Computed values

At the GGA-PBEsol level, Sc2O3 (C2/m) (on the lattice of In2O3) shows a highest zone-center phonon frequency of the computed cell of 595.8 cm^-1.

At the HSE06@PBE level, BaPbZr2O6 (I-42m) shows a calculated bandgap of 4.69 eV.